A Br_Te center (site 3 of 4) in hexagonal GeSb4Te7 (substituted fraction x = 1/21) was studied in rev-vdW-DF2, where its energy of substitution equals -0.26 eV.
Within r²SCAN, a Cd_In center in blue gold (AuIn2) (substituted fraction x = 1/16) is found to have an energy of substitution of 0.11 eV.
Within PBE, a F_O center (site 1 of 4) in Ge1 O8 Sn3 (space group Pmmm, no. 47) (substituted fraction x = 1/16) is found to have an energy of substitution of -0.29 eV.
A C_N center (next to 3 Ge) in Ge3 Hf3 N8 (space group R3, no. 146) (substituted fraction x = 1/16) was studied in r2SCAN+rVV10 (remark: doubtful: it includes the strain energy of another functional's geometry), where its energy of substitution equals 2.02 eV.
Within PET-OMat-S (machine-learned potential), a S_Br center in Br1 Na4 P1 (space group R-3m, no. 166) (substituted fraction x = 1/4) is found to have an energy of substitution of 0.57 eV.
A Ge_P center in In4 N3 P1 (space group P-43m, no. 215) (substituted fraction x = 1/4) was studied in PBEsol (remark: doubtful: it includes the strain energy of another functional's geometry), where its energy of substitution equals 2.14 eV.
An Al_Si center (site 2 of 2) in y-Y2Si2O7 (substituted fraction x = 1/8) was studied in MACE-MPA-0 (machine-learned potential), where its energy of substitution equals 1.38 eV.
A Zn_Si center in Ge1 Si1 Ti2 (space group Pmmm, no. 47) (substituted fraction x = 1/8) was studied in r²SCAN (remark: doubtful), where its energy of substitution equals 0.43 eV.